First-principles data

* C14H10N4O4 in P-1, at 0.5 GPa: DSH theoretical bandgap energy 6.4 eV
* MgAg2SnSe4 in I-42m: TPSSh theoretical minimum direct band gap 0.880 eV
* C6H10INO2 in P-1: DFT (LDA) (remark: doubtful: it includes the strain energy of another functional's geometry) E_f -0.5 eV/atom
* CsNa2P in R3m: DFT (r2SCAN) cell volume per atom 35 Å³/atom
* SnGe5SeTe5 in Cm: DFT (r2SCAN) (remark: doubtful) electron band mass 0.18 m0
* ScCoC2 in Amm2: WC (remark: doubtful: it includes the strain energy of another functional's geometry) E_f -0.4 eV/atom
* Li10SiP2Se12 in P4_2mc: DFT (PBEsol) cell volume per atom 22 Å³/atom
* HfSiO4 in I4_1/amd: DD-PBE0 theoretical bandgap energy 8.0 eV [experimental value: HfSiO4 (amorphous): band gap 6.0 eV]
* C11H17NO3 in P1: DD-RSH-CAM theoretical bandgap energy 7.9 eV
* AlBiS in Cmc2_1, -3% biaxial strain in the (001) plane, other dimensions held: hybrid DFT (HSE06) theoretical bandgap energy 0.0 eV
* Pb2MgSnSe2S2 in Pm: DFT (PBEsol) mean Mg-site bond distance (CN = 6) 2.767 Å
* Co4IrRhSi2 in P-4m2: DFT (PBEsol) cell volume per atom 12 Å³/atom